* clean Si₀.₇₅Ge₀.₂₅(001)-(2×1) strained to Si (−1.0%), reaction BH3(g) → BH2* + H* (dissociative adsorption) at the two atoms of one dimer (bare Ge and bare Ge), 2.36 nm² surface cell: r²SCAN+rVV10 (remark: this method missed its lab check on barriers; one random arrangement of the alloy) activation barrier from the adsorbed state 0.12 eV, ΔE‡ measured from the infinitely separated reactants -1.40 eV, activation energy for the back reaction 0.07 eV
* Co native oxide surface model: wurtzite CoO(0001), 5.7 OH/nm², all bridging, tricarbonyl(trimethylenemethane)ruthenium adsorbed on a full inhibitor layer of acetylacetone (enol) (bound by Hacac + OH* → C5H7O2* + H2O; 2.8 per nm²), less one molecule per cell,, 1.40 nm² supercell: rev-vdW-DF2//r²SCAN+rVV10 (remark: not checked against measurements; this method nearly closes the oxide's gap) molecular E_ads, negative for exothermic adsorption -0.48 eV